Within r2SCAN+U, FeMgO₈V₂ (space group P1̄) is found to have a cell volume per atom of 12 A^3/atom.
Within GGA-PBE, BaCrCl4 (space group I41md) is found to have a cell volume per atom of 32 A^3/atom.
Within r²SCAN, NbVNi (space group R-3m) is found to have a cell volume per atom of 14 A^3/atom.
LiMnVCl6 (space group Pnn2) was studied in r2SCAN+U, where its cell volume per atom equals 21 A^3/atom.
Within GGA-PBE, O₃Rb₃Tl (space group C2/m) is found to have a cell volume per atom of 24 A^3/atom.
Cr₂O₈PbTl₂ (space group R3̄m) was studied in r2SCAN+rVV10, where its cell volume per atom equals 15 A^3/atom.
Within r²SCAN, FeHf₂Ni (space group Fm3̄m) (no spin) is found to have a cell volume per atom of 16 A^3/atom.
BeNi₂Si₂ (space group P3̄m1) was studied in r²SCAN, where its cell volume per atom equals 11 A^3/atom.